r²SCAN gives the Zn_Ni substitutional defect at the (011) twin boundary in MnP-type NiSi (Ni substitutional site, 2.7 Å off the boundary plane, 1 solute/0.66 nm²) (remark: not checked against measurements) an energy change on moving the solute from a substitutional site in bulk NiSi to the segregation site of -0.05 eV.